| Formula | Space group | Case | Theory | Remark | Result |
|---|---|---|---|---|---|
| TiNi6Ge6 | P6/mmm, hexagonal | - | hybrid DFT (HSE06) | - | electronic DOS in a window of about ±0.4 eV centered on the Fermi energy 0.173 states/eV per atom; spin polarisation near the Fermi level -11.44 %; maximum site-projected spin moment 0.794 μB |
| PdPt3Si4 | P-1, triclinic | -3% uniaxial deformation along [100] | DFT (PBEsol) | - | electronic DOS in a window of about ±0.4 eV centered on the Fermi energy 0.250 states/eV per atom; strain energy 8.996 meV atom⁻¹; applied uniaxial stress (σ > 0 for tension) -6.541 GPa |
| Au9InSn2 | P-6m2, hexagonal | +1.5% (0001) biaxial strain | DFT (PBEsol) | - | electronic DOS in a window of about ±0.4 eV centered on the Fermi energy 0.326 states/eV per atom; average in-plane stress (tensile positive) 0.384 GPa |
| LuSe5 | Cmcm, orthorhombic | at p = 3 GPa | TASK | - | electronic DOS in a window of about ±0.4 eV centered on the Fermi energy 0.403 states/eV per atom |
| Cd2Pb2SbPAs2 | P1, triclinic | in the Mg2Pb2SbPAs2 lattice | DFT (r2SCAN) | - | electronic DOS in a window of about ±0.4 eV centered on the Fermi energy 0.104 states/eV per atom |
| Au8Zn2In | C2/m, monoclinic | - | r2SCAN+SOC | - | electronic DOS in a window of about ±0.4 eV centered on the Fermi energy 0.269 states/eV per atom |
| In4HgTe3 | Fmmm, orthorhombic | - | DFT (PBEsol) | - | electronic DOS in a window of about ±0.4 eV centered on the Fermi energy 0.536 states/eV per atom |
| RbPdAu3C6N6 | P312, trigonal | in the KPdAu3C6N6 lattice | DFT (PBEsol) | doubtful: the average over energy may be far from the value at the Fermi level itself, and can even change the other way | electronic DOS in a window of about ±0.4 eV centered on the Fermi energy 0.329 states/eV per atom |
| HfTi3MoS10 | P3m1, trigonal | in the HfTi3MoSe10 lattice | rev-vdW-DF2 | - | electronic DOS in a window of about ±0.4 eV centered on the Fermi energy 0.364 states/eV per atom |
| Nb5B6 | Cmmm, orthorhombic | -2.4% (100) biaxial strain | DFT (LDA) | - | electronic DOS in a window of about ±0.4 eV centered on the Fermi energy 0.263 states/eV per atom |
| Cu2CrSe4 | C2, monoclinic | - | rev-vdW-DF2 | - | electronic DOS in a window of about ±0.4 eV centered on the Fermi energy 0.458 states/eV per atom; spin polarisation near the Fermi level 12.69 %; maximum site-projected spin moment 0.199 μB; energy relative to the ordered I-42m structure 62.38 meV atom⁻¹ |
| VOBr2 | Immm, orthorhombic | ISPIN = 1 | r2SCAN+D3(BJ) | - | electronic DOS in a window of about ±0.4 eV centered on the Fermi energy 0.632 states/eV per atom; energy relative to the ferromagnetically initialized configuration 458.2 meV per V atom |